Simulation summary

According to r2SCAN+U, the SrMn₃(PO₄)₃(011) surface in Imma, #74 (half a layer of MnO₄ termination above 2 Mn, from the bulk band edges) has an ionization potential of 5.98 eV.